Simulation summary

## hexagonal SnSSe (space group P6_3mc, No. 186), 2D form, 1 layer
LDA+SOC results
remark: doubtful
electron affinity: 5.7 eV

## orthorhombic SnGeSe2 (space group Pmc2_1, No. 26), 2D form, 2 layers
DFT-LDA results
remark: doubtful
electron affinity: 3.6 eV

## 3R-tungsten disulfide (space group R3m, No. 160), 2D form, 4 layers
rSCAN results
remark: doubtful
electron affinity: 4.0 eV

## wurtzite aluminum nitride, (10-10) surface plane, 16.3 Å film
r²SCAN+D3(BJ) results
electron affinity: 2.5 eV
observed: AlN (P63mc): electron affinity = 1.9 eV